Simulation summary

Within r2SCAN+rVV10, the (1 0 0) surface of La3PtSn intermetallic in Pnma, no. 62 is found to have a γ_surf of 0.92 J m⁻².